First-principles data

The Zn-Zn pair (Zn_Si–Zn_Si) in diamond cubic silicon in Fd3̄m, #227 (charge -1, spin 1/2, about C2h symmetry, nucleus: Si with 4 Si at 2.34 to 2.36 Å, 3.8 Å from the atom with the most spin, mean of 4 alike) was studied in DD-PBE0 on HSE06 geometries (remark: probably depends on the cell's size; the isotropic part lacks core polarization), where its isotropic ²⁹Si hyperfine coupling a equals -3.28 MHz and its axial ²⁹Si hyperfine coupling b (A∥ = a + 2b) equals -1.79 MHz.